HSE predicts that a (010) slab of monoclinic SnZn2As3 (space group No. 9) (t_film = 12.2 Å) (remark: doubtful: it includes the strain energy of another functional's geometry) has a surface energy of 0.65 J/m2.

SG4 gives a (100) slab of tetragonal Au2YbSi2 (space group No. 139) (t_film = 8.5 Å) (remark: doubtful: it includes the strain energy of another functional's geometry) a surface energy of 1.17 J/m2.

r²SCAN gives a (010) slab of orthorhombic Ru3TiP2 (space group No. 26) (t_film = 20.4 Å) a surface energy of 2.33 J/m2.

GGA-PBEsol gives the (110) surface of Ni2CuAl3 (space group P4/mmm) (4.1 Å film) a surface energy of 1.64 J/m2.